First-principles data

compound	symmetry	functional	result
rhombohedral Mo₃NbTi	R3m, rhombohedral	MACE-MPA-0 (machine-learned potential)	second-order elastic constant C44 111.1 GPa; ν_VRH 0.345; vL (polycrystal) 6.257 km s⁻¹; S-wave velocity of the polycrystalline material 3.046 km s⁻¹; elastic-constant Debye temperature TD 401.8 K
cubic Ga₁₂Mn	Im-3, cubic	GGA-PBEsol	second-order elastic constant C44 49.27 GPa; largest atomic spin magnetic moment 0.583 μ_B; ν_VRH 0.238; vL (polycrystal) 4.434 km s⁻¹; S-wave velocity of the polycrystalline material 2.599 km s⁻¹; elastic-constant Debye temperature TD 340.9 K